(-201) surface of β (C2/m) Ga2O3, with H2O at Δμ = -1.5 eV (relative to the free molecule, 0 K), most stable termination located
functional: r2SCAN+rVV10
remark: not checked against measurements
water coverage: 4.5 H2O per nm²